{"compound": "Lu3S2", "space_group": "R-3m, No. 166", "method": "PET-OMat-S (machine-learned potential)", "VRH shear modulus G [GPa]": 46.17, "polycrystalline Young's modulus (Hill) [GPa]": 116.0, "C11 [GPa]": 138.8, "C12 [GPa]": 36.13, "C13 [GPa]": 57.65, "C33 [GPa]": 133.2}
{"compound": "Co4P4SeS3", "space_group": "R3, No. 146", "method": "PET-OMat-S+D3(BJ) (machine-learned potential)", "VRH shear modulus G [GPa]": 122.0, "polycrystalline Young's modulus (Hill) [GPa]": 291.7, "maximum zone-centre phonon frequency ω_max of the modelled cell [1/cm]": 462.6, "ΔE_mix vs. P213 CoPS and P213 CoPSe [meV per atom]": 11.62, "ν (Hill average)": 0.195, "polycrystalline P-wave velocity [km s⁻¹]": 7.548}
{"compound": "VW", "space_group": "Cmme, No. 67", "method": "PET-OMAD-S (machine-learned potential)", "VRH shear modulus G [GPa]": 80.92, "polycrystalline Young's modulus (Hill) [GPa]": 217.3, "ν (Hill average)": 0.343, "polycrystalline P-wave velocity [km s⁻¹]": 5.004, "transverse acoustic velocity vT in polycrystalline form [km s⁻¹]": 2.446, "Debye temperature from elastic constants [K]": 336.1}
{"compound": "Mn5Pt", "space_group": "Cmmm, No. 65", "method": "PET-OMat-S (machine-learned potential)", "VRH shear modulus G [GPa]": 77.31, "polycrystalline Young's modulus (Hill) [GPa]": 180.7, "ν (Hill average)": 0.169, "polycrystalline P-wave velocity [km s⁻¹]": 4.379, "transverse acoustic velocity vT in polycrystalline form [km s⁻¹]": 2.764, "Debye temperature from elastic constants [K]": 386.6}
{"compound": "Al4Se3S3", "space_group": "Cm", "method": "rVV10", "VRH shear modulus G [GPa]": 21.64, "polycrystalline Young's modulus (Hill) [GPa]": 55.28, "maximum zone-centre phonon frequency ω_max of the modelled cell [1/cm]": 480.9, "ΔE_mix vs. P3m1 Al2Se3 and P3m1 Al2S3 [meV per atom]": 12.78, "ν (Hill average)": 0.277}
{"compound": "ScS", "space_group": "P63/mmc", "method": "PET-OMAD-S (machine-learned potential)", "VRH shear modulus G [GPa]": 54.98, "polycrystalline Young's modulus (Hill) [GPa]": 138.8, "C11 [GPa]": 142.7, "C12 [GPa]": 49.40, "C13 [GPa]": 85.46, "C33 [GPa]": 169.2}
{"compound": "Zr6AlSn", "space_group": "P4/mmm, No. 123", "method": "PET-OMAD-S (machine-learned potential)", "VRH shear modulus G [GPa]": 38.05, "polycrystalline Young's modulus (Hill) [GPa]": 100.7, "C11 [GPa]": 120.7, "C12 [GPa]": 81.00, "C13 [GPa]": 82.07, "C33 [GPa]": 121.0}
{"compound": "ScHfAuZn", "space_group": "P4mm, No. 99", "method": "GGA-PBEsol", "VRH shear modulus G [GPa]": 39.96, "polycrystalline Young's modulus (Hill) [GPa]": 107.5, "C11 [GPa]": 140.0, "C12 [GPa]": 105.7, "C13 [GPa]": 99.99, "C33 [GPa]": 147.0}
{"compound": "Ti6PdSn", "space_group": "Pm-3, No. 200", "method": "GGA-PBEsol", "VRH shear modulus G [GPa]": 57.85, "polycrystalline Young's modulus (Hill) [GPa]": 151.8, "C11 [GPa]": 231.6, "C12 [GPa]": 86.54, "C44 [GPa]": 49.70, "ν (Hill average)": 0.312}
{"compound": "BaSrTe2", "space_group": "R3m", "method": "PET-MAD-S 1.6 (machine-learned potential)", "VRH shear modulus G [GPa]": 17.39, "polycrystalline Young's modulus (Hill) [GPa]": 44.27, "energy relative to the P4/mmm phase [meV per atom]": 42.40, "ν (Hill average)": 0.272, "polycrystalline P-wave velocity [km s⁻¹]": 3.367, "transverse acoustic velocity vT in polycrystalline form [km s⁻¹]": 1.883}
{"compound": "Nb4VCrMn6", "space_group": "I4/mmm, No. 139", "method": "MACE-MPA-0 (machine-learned potential)", "VRH shear modulus G [GPa]": 64.38, "polycrystalline Young's modulus (Hill) [GPa]": 175.7, "maximum zone-centre phonon frequency ω_max of the modelled cell [1/cm]": 291.4, "ΔE_mix vs. P4/mmm Nb2VMn3 and P4/mmm Nb2CrMn3 [meV per atom]": 5.395, "ν (Hill average)": 0.364, "polycrystalline P-wave velocity [km s⁻¹]": 6.081}
{"compound": "BaAsSi", "space_group": "P-6m2", "method": "PET-OMat-S (machine-learned potential)", "VRH shear modulus G [GPa]": 14.41, "polycrystalline Young's modulus (Hill) [GPa]": 38.75, "C11 [GPa]": 55.66, "C12 [GPa]": 45.10, "C13 [GPa]": 26.00, "C33 [GPa]": 69.30}
{"compound": "Ba2SeTe", "space_group": "R-3m, No. 166", "method": "PET-OMAD-S (machine-learned potential)", "VRH shear modulus G [GPa]": 19.54, "polycrystalline Young's modulus (Hill) [GPa]": 49.13, "C11 [GPa]": 57.10, "C12 [GPa]": 18.91, "C13 [GPa]": 24.83, "C33 [GPa]": 52.15}
{"compound": "B4NP2As", "space_group": "Pm", "method": "GGA-PBEsol", "VRH shear modulus G [GPa]": 140.8, "polycrystalline Young's modulus (Hill) [GPa]": 336.7, "ν (Hill average)": 0.195, "empirical-model Hv [GPa]": 21.27, "polycrystalline P-wave velocity [km s⁻¹]": 9.837, "transverse acoustic velocity vT in polycrystalline form [km s⁻¹]": 6.053}
{"compound": "NbRuP", "space_group": "F-43m, No. 216", "method": "PET-OMat-S+D3(BJ) (machine-learned potential)", "VRH shear modulus G [GPa]": 73.29, "polycrystalline Young's modulus (Hill) [GPa]": 196.9, "C11 [GPa]": 281.1, "C12 [GPa]": 173.9, "C44 [GPa]": 90.34, "ν (Hill average)": 0.343}
{"compound": "MoZn2", "space_group": "R-3m, No. 166", "method": "PET-MAD-S 1.6 (machine-learned potential)", "remark": "doubtful: the cell is unstable against strain in DFT", "VRH shear modulus G [GPa]": 49.52, "polycrystalline Young's modulus (Hill) [GPa]": 132.2, "C11 [GPa]": 203.1, "C12 [GPa]": 142.5, "C13 [GPa]": 62.85, "C33 [GPa]": 255.9}